Computed values

| Formula | Space group | Method | n-type Fermi-level limit below EC [eV] | p-type pinning energy relative to the VBM [eV] |
|---|---|---|---|---|
| Ga5AlSb5As | Pmm2, no. 25 | the study of doping limits (r²SCAN+rVV10, against HSE06's band edges) | -0.13 | -0.88 |